Computed values

DFT (r2SCAN) predicts that the magnesium zinc oxide Mg₂ZnO₃ (P6̄m2) (ε_biax = +0.5% in the (0001) plane) has a direction-averaged hole mass mh (harmonic mean) of 1.883 m_0, an energy relative to the unstrained structure of 0.396 meV atom⁻¹ and an average of the two in-plane principal stresses (tension taken as positive) of 1.279 GPa.

DFT (r2SCAN) predicts that Ni₂Cl₃Br (C2/m) has a direction-averaged hole mass mh (harmonic mean) of 1.014 m_0 and a max. atomic spin moment ms of 1.568 μ_B.

DFT (r2SCAN) gives Ge₂STe (Cm) (ε_biax = -1% in the (001) plane) a direction-averaged hole mass mh (harmonic mean) of 0.344 m_0, an energy relative to the unstrained structure of 0.965 meV atom⁻¹ and an average of the two in-plane principal stresses (tension taken as positive) of -0.572 GPa.

DFT (PBEsol) gives Ga₄P₃As (Cm) (uniaxial strain ∥ [010]: +3%) a direction-averaged hole mass mh (harmonic mean) of 0.157 m_0.

DFT (r2SCAN) gives the magnesium zinc oxide MgZn₂O₃ (P3m1) (lattice fixed to that of CdZn₂O₃) a direction-averaged hole mass mh (harmonic mean) of 0.870 m_0.

DFT (PBEsol) predicts that La₂ZrN₂S₂ (P6̄m2) (remark: doubtful: the gap is so narrow that the bands may be inverted) has a direction-averaged hole mass mh (harmonic mean) of 0.187 m_0.

PBE+D3(BJ) gives the tungsten molybdenum selenide W₃MoSe₈ (P6̄m2) (under 4 GPa pressure) a direction-averaged hole mass mh (harmonic mean) of 0.760 m_0.

DFT (PBEsol) gives the zinc thallium gallium oxide ZnTlGaO₄ (R3m) (under 4.5 GPa pressure) (remark: doubtful) a direction-averaged hole mass mh (harmonic mean) of 0.665 m_0.

DFT (LDA) predicts that Mo₂Se₃Te (Pmn2₁) has a direction-averaged hole mass mh (harmonic mean) of 1.049 m_0.

rev-vdW-DF2 predicts that Al₂SeS (P6̄m2) has a direction-averaged hole mass mh (harmonic mean) of 0.518 m_0.

PBEsol+D3 gives gamma-germanium nitride (remark: doubtful) a direction-averaged hole mass mh (harmonic mean) of 0.922 m_0.

vdW-DF-cx predicts that GeSi₅N₈ (Pm) has a direction-averaged hole mass mh (harmonic mean) of 1.056 m_0.

PBE+D3 predicts that alpha-lithium aluminate (R3̄m) (under 6 GPa pressure) has a direction-averaged hole mass mh (harmonic mean) of 1.696 m_0.

DFT (PBE) gives ScLaBiAlO6 (R3) (remark: doubtful) a direction-averaged hole mass mh (harmonic mean) of 3.520 m_0.

DFT (LDA) predicts that BAlN₂ (P4̄m2) (ε_biax = -1.5% in the (001) plane) (remark: doubtful) has a direction-averaged hole mass mh (harmonic mean) of 0.878 m_0.

rev-vdW-DF2 gives h-boron nitride (uniaxial strain ∥ [112̄0]: +1.6%) (remark: doubtful) a direction-averaged hole mass mh (harmonic mean) of 1.167 m_0.